DFT results

Formula, Space group, experimental value, Functional, Result
Ni₂Mg₇CaO₁₀, C2/m, -, r2SCAN+U+rVV10, mass density 4.20 g cm⁻³; decomposition energy ΔEd (compound minus competing phases) 45 meV atom⁻¹
zinc aluminum telluride, Pmn2₁, ZnAl2Te4 (phase not stated): density 4.955 g/cm³ (x-ray density), r2SCAN+rVV10, mass density 4.89 g cm⁻³; cohesive energy Ec 3.27 eV atom⁻¹
Pr2IrAg, P21/m, -, r²SCAN, mass density 9.51 g cm⁻³; decomposition energy ΔEd (compound minus competing phases) -7 meV atom⁻¹; total DOS at the Fermi energy 0.70 per eV per atom
Li3Co2Fe3O8, Im-3m, -, r2SCAN+U, mass density 4.82 g cm⁻³; decomposition energy ΔEd (compound minus competing phases) 44 meV atom⁻¹